ωB97M-V/C-PCM//B3LYP-D4 run on aqueous-phase attack of the OH⁻ ion that cleaves the Si–N bond of Si(NHSiH3)(NH2)2-NHSiH3 (a cluster representing silicon nitride), 3 further explicit waters, etchant at 1 mol/L, an alternative to the lowest path found, associative path (remark: this method missed its lab check; ωB97M-V's Si-N barriers are far below those from measured etch rates) finished: activation free energy at 25 °C (largest rise from the reactants or any earlier minimum) = 71.2 kJ/mol
optB88-vdW//r²SCAN+rVV10 run on Cu (111), bare, reaction Ru(EtCp)2 → C14H17Ru* + H* (by C-H scission; Ru(EtCp)2 = bis(ethylcyclopentadienyl)ruthenium) at a full inhibitor layer of diethyl sulfide (bound by Et2S → C4H9S* + ½ H2; 2.7 per nm²), 1.48 nm² cell (remark: not checked against measurements; an unconfirmed saddle; the inhibitors move aside, over an unknown barrier) finished: apparent activation energy relative to the separated reactants = 1.04 eV, ETS − EIS, with the adsorbed state as initial state (IS) = 1.90 eV, change in transition-state energy due to the inhibitor (inhibited − uninhibited, most favorable site on each) = 0.86 eV
r²SCAN+rVV10 run on amorphous SiO2 with 4.1 OH per nm², reaction O-H* + Ru(EtCp)(dmpd) → O-Ru(EtCp)* + Hdmpd (Ru(EtCp)(dmpd) = (2,4-dimethylpentadienyl)(ethylcyclopentadienyl)ruthenium) at a full inhibitor layer of acetic acid (bound by AcOH + OH* → C2H3O2* + H2O; 3.4 per nm²), less one molecule per cell,, 1.45 nm² cell (remark: one patch of a glass that a learned potential made; the slab has a lower form) finished: atoms-in-molecules (AIM) charge of the reacting O atom at the transition state = -1.45 e, atoms-in-molecules (AIM) charge of the reacting H atom at the transition state = 0.53 e, atoms-in-molecules (AIM) charge of the reacting Ru atom at the transition state = 0.78 e, atoms-in-molecules (AIM) charge of the reacting C atom at the transition state = -0.17 e
HSE06-D3//r²SCAN+rVV10 run on InMe3 adsorbed on hydroxylated monoclinic HfO2(001), with 7.6 bridging OH per nm², coverage 0.95 per nm², intact (remark: not checked against measurements) finished: binding energy to the surface (negative if bound) = -1.28 eV
HSE06 ΔSCF on r²SCAN geometries run on amorphous oxide with a metal composition of In:Ga:Zn = 2:1:1, In atom (neighbours O at 2.05, 2.13, 2.19, 2.24 and 2.36 Å; H at 1.91 Å; nearest metal Ga at 3.06 Å; 1.91 Å from the defect) at an O vacancy holding two H (charge 0; as two H on metals; the missing O was bonded to 3 In and 1 Zn; nearest metals In at 2.0 Å, In at 2.2 Å, In at 2.3 Å, Zn at 3.1 Å and Ga at 3.6 Å) (remark: not checked against measurements; a learned potential made the glass) finished: EB(In 3d) − ⟨EB(In 3d, defect-free film)⟩ = 0.22 eV
HSE06-D3(BJ)//r²SCAN+rVV10 with a CCSD(T) cluster correction run on Si(100)-2×1 saturated with coadsorbed OH and H (one pair per dimer, all OH on one side of the row), reaction O-H* + InMe3 → O-InMe2* + CH4 (first ligand exchange), 1.18 nm² cell (remark: not checked against measurements) finished: reactant adsorption energy (negative if bound) = -0.97 eV, ΔE_rxn (separated reactants → separated products) = -1.85 eV, energy change on going from infinitely separated reactants to surface-bound products, before any desorb = -2.03 eV, desorption energy E_des of the gaseous product = 0.17 eV
RPBE//r²SCAN+rVV10 run on GaF3(01-12) at its fivefold site, ligand transfer F* + Al(CH3)3 → CH3* + AlF(CH3)2, which hands CH3 to a top Ga atom (originally bonded to 5 F), 2.01 nm² cell (remark: r2SCAN+rVV10 missed its lab check on barriers; no saddle was found; the barrier from the intact adsorbed state is unknown) finished: overall barrier including desorption (largest rise from any state to a later one) = 0.52 eV
GGA-PBEsol run on sphalerite-structure AlN:Lu (41.7 at.% of cations), stress-free, one quasi-random Al28Lu20N48 cell (remark: not checked against measurements) finished: total energy difference with respect to the wurtzite phase = 99.1 meV per formula unit
harmonic transition-state theory on optB88-vdW//rev-vdW-DF2 run on the reaction CH3Cl* → CH3* + Cl* on Ni/Si-terminated NiSi(010) (axes b < a < c) (remark: the same calculation in rev-vdW-DF2 missed its lab check on barriers) finished: 200 °C forward rate constant, log10(k/s⁻¹) = 7.3, 300 °C forward rate constant, log10(k/s⁻¹) = 8.5, 400 °C forward rate constant, log10(k/s⁻¹) = 9.3, log10 of the site-normalized backward rate constant in s⁻¹ at unit coverages, 300 °C = -8.8, log10 of the reactive sticking coefficient at 300 °C = -3.2
scalar-relativistic r²SCAN run on Ga–Sn pair (neutral atoms, isolated), lowest electronic state found, spin-unrestricted (remark: spin-contaminated, so the true ground state's may differ) finished: N↑ − N↓ at 0.35 Å separation = 1
ωB97M-V//r²SCAN+rVV10 run on (10-14) MgCl2, reaction Mg(NH3)2* + 2 Cl* → Mg vacancy + MgCl2(NH3)2(g) at a top Mg atom (originally bonded to 5 Cl), 1.56 nm² cell (remark: not checked against measurements; a state may be metastable) finished: desorption energy of the etching product = 2.89 eV
B2GP-PLYP-D3(BJ)//ωB97X-D3(BJ) run on gaseous FeI2(CO)2⁺, quartet, rearranged, cation of: dicarbonyldiiodoiron (remark: the doublet is spin-contaminated, so the true gap may differ much) finished: relative electronic energy of the doublet state (quartet = 0) = 0.44 eV
rev-vdW-DF2 on r²SCAN+rVV10 geometries run on single Ta atom on unsupported 1H-phase WSe2 monolayer with a W vacancy and three of the Se atoms bonded to it also missing, cut from the upper face (remark: not checked against measurements; leaving the opening costs more) finished: permeation barrier through the sheet from the upper side, relative to the adsorption site where the atom lands = 0.01 eV, Eb(bottom→top) through the sheet, referenced to the landing site = 0.65 eV
HSE06-D3(BJ)//r²SCAN+rVV10 run on α-AlF3(01-12) with one added AlF3 unit, reaction Al* + 3 F* + 3 H(Me2amd)(g) → Al(Me2amd)3(g) + 3 HF(g) (Me2amd = N,N'-dimethylacetamidinate) at the added Al atom (originally bonded to 5 F), 1.92 nm² cell (remark: r2SCAN+rVV10 missed its lab check on which materials etch) finished: ΔE_overall per atom removed = 3.92 eV
ωB97M(2)//PBE0-D3(BJ) run on gas-phase reaction SiCl4(PMe3) → SiCl4 + PMe3 (remark: not checked against measurements) finished: bond dissociation energy at 298 K (as an enthalpy) = 10.7 kJ/mol
r²SCAN-D4//ωB97X-D3(BJ) run on gas-phase ligand-exchange intermediate (reactants AlH(CH3)2 + AlI3, products Al(CH3)2I + AlHI2), singlet, with both the old and the new bonds (remark: not checked against measurements) finished: enthalpy change from the free reactants at 298 K = -139.4 kJ/mol
r²SCAN+rVV10 run on H-covered AlN(0001), neutral Ga atom on Al's site, H on three top atoms in four, 1.00 nm² cell finished: mean length of the Ga atom's bonds to the host (in the top atomic layer (a covered site)) = 1.99 Å, mean length of the Ga atom's bonds to the host (in the top atomic layer (a threefold site)) = 1.88 Å, mean length of the Ga atom's bonds to the host (in the third atomic layer) = 1.95 Å, mean length of the Ga atom's bonds to the host (in the fifth atomic layer) = 1.95 Å
RPBE//rev-vdW-DF2 run on SiH3(ads) on Si-terminated t-MoSi2(112) (F precoverage = 14.5 nm⁻²), 1.24 nm² cell (remark: the same calculation in rev-vdW-DF2 missed its lab check on clean surfaces; the surface itself rearranges; the layer rearranges into a higher form than its reference, and a lower one may exist; an adsorbed state may be short-lived; the layer has a lower arrangement that the search missed; may include a further rebuilding of the surface) finished: energy of formation from SiH4(g) and H2(g) = 0.94 eV, adsorption energy relative to that on the clean surface (positive = destabilized) = 1.46 eV
harmonic transition-state theory on RPBE//rev-vdW-DF2 run on surface reaction SiHOC(CH3)(CHC(CH3)(O))(ads) → acac(ads) + SiH(ads) on PtSi(011) with Si termination (lattice parameters b < a < c), acac: acetylacetonate (remark: a much lower path may exist) finished: 200 °C forward rate constant, log10(k/s⁻¹) = 0.1, 300 °C forward rate constant, log10(k/s⁻¹) = 2.7, 400 °C forward rate constant, log10(k/s⁻¹) = 4.5, log10 of the site-normalized backward rate constant in s⁻¹ at unit coverages, 300 °C = 3.4
transition-state theory on optB88-vdW//r²SCAN+rVV10 run on W (110), bare, tricarbonyl(trimethylenemethane)ruthenium adsorbed on a full inhibitor layer of trimethoxy(propyl)silane (bound by Si(nPr)(OMe)3 → SiC5H13O2* + CH2O* + ½ H2; 2.0 per nm²), 1.48 nm² cell (remark: not checked against measurements; with estimated vibrations) finished: Arrhenius E_des for intact molecular desorption at 250 °C = 0.74 eV, log10 k_des (k_des in s⁻¹) for desorption of the intact molecule at 150 °C = 8.8, log10 k_des (k_des in s⁻¹) for desorption of the intact molecule at 250 °C = 10.5, log10 k_des (k_des in s⁻¹) for desorption of the intact molecule at 350 °C = 11.6
ωB97M-V/SMD//B3LYP-D4 with 12 explicit outer waters run on aqueous-phase [Zr(H2PO2)(OH)3(H2O)2], octahedral, singlet, ligand bound by 1 O; ligand, in any protonation state: hypophosphite finished: total outer-water charge (IAO) = -0.01 e
LDA run on Ba-doped m-ZrO2 (P21/c), 3.12 cat% Ba, with 1.56% compensating O vacancies, clamped to the polar phase's (001) plane at +2% biaxial strain, in its own lowest orientation, one quasi-random Zr31BaO63 cell (remark: not checked against measurements) finished: ⟨ε^S⟩, static relative permittivity = 19.6, clamped out-of-plane static permittivity, with the long and twofold axes both in the film plane = 21.9, direction-averaged optical permittivity = 5.24, lowest principal clamped static permittivity ε^S = 16.6, middle eigenvalue of the static dielectric tensor at fixed strain = 20.1, highest principal static relative permittivity at constant strain = 21.9
r²SCAN+rVV10 run on (Na, Al)-codoped w-ZnO with Na on 4.17% and Al on 4.17% of cation sites, stress-free, one quasi-random Zn44Na2Al2O48 cell finished: mass per unit volume = 5.519 g/cm³, effective IR-active phonon frequency for E ⊥ c = 406 1/cm, effective polar phonon frequency along the c axis = 381 1/cm
LDA run on wurtzite AlN with In on 8.33% of the cation sites, (0001) film at 0% biaxial strain, one quasi-random Al44In4N48 cell, single domain (remark: not checked against measurements) finished: stiffness tensor element c11 = 376 GPa, stiffness tensor element c12 = 140 GPa, stiffness tensor element c13 = 111 GPa, stiffness tensor element c33 = 362 GPa, stiffness tensor element c44 = 107 GPa